Simulation summary

Within RPBE//r2SCAN+rVV10, the reaction Ga(CH3)3(g) → Ga(CH3)2* + CH3* (dissociative adsorption) at two top atoms that surface each other across a trough (bare Si and bare Si) on Si(110) surface with its remaining dangling bonds terminated by H (A = 1.25 nm² per surface cell) (remark: not checked against measurements) is found to have an adsorption energy prior to reaction, negative for binding of 0.24 eV and an overall reaction energy, from the separated reactants to the product of -1.88 eV.